crystal & system & functional & remark & result \\
\hline
gaseous Zn(EtCp)⁺ & singlet, cation of: (ethylcyclopentadienyl)zinc & r²SCAN-D4//ωB97X-D3(BJ) & - & electronic energy of the triplet relative to the singlet 0.04 eV \\
gaseous RuBr(CO)2⁺ & singlet, cation of: bromodicarbonylruthenium & PBE0-D3(BJ)//ωB97X-D3(BJ) & - & electronic energy of the triplet relative to the singlet 0.32 eV \\
gaseous RuCl3Br & name: bromotrichlororuthenium & B2GP-PLYP-D3(BJ)//ωB97X-D3(BJ) & a ground state's spin is unsure & electronic energy of the triplet relative to the singlet 0.32 eV; electronic energy of the quintet relative to the singlet 0.30 eV \\
gaseous Ru(allyl)2 & name: bis(allyl)ruthenium & B2GP-PLYP-D3(BJ)//ωB97X-D3(BJ) & a ground state's spin is unsure & electronic energy of the triplet relative to the singlet 0.31 eV \\